Calculated properties

Q: What does r²SCAN+rVV10 on rescaled rev-vdW-DF2 geometries give for H at a subsurface interstitial position under TiN(100) (H adlayer at 9.8 at./nm² (7 at./cell), most weakly held atom buried at its energetically preferred site 2.15–4.3 Å down, rest of the layer still on the surface) (remark: the same calculation in rev-vdW-DF2 missed its lab check on pure metals; reference state: metastable, as a structure with two adatoms bonded lies lower)?
A: The energy relative to H on the surface is 2.12 eV.

Q: What does rev-vdW-DF2 give for an interstitial H atom beneath the NiAl(100) surface with Al termination (H areal density 1.5 nm⁻², energetically preferred site between 2.15 and 4.3 Å deep) (remark: this method missed its lab check on pure metals)?
A: The energy relative to H on the surface is 1.29 eV.

Q: What does RPBE on rescaled rev-vdW-DF2 geometries give for an interstitial H atom beneath the PtSi(011) surface with Si termination (b shortest, c longest (b < a < c), H layer of 10.1 nm⁻², 8 per cell, least tightly bound atom in the most stable site at depth ≤ 2.37 Å, with the others still on the surface) (remark: the same calculation in rev-vdW-DF2 missed its lab check on pure metals; reference state: metastable, as a structure with two adatoms bonded lies lower)?
A: The energy relative to H on the surface is 1.04 eV.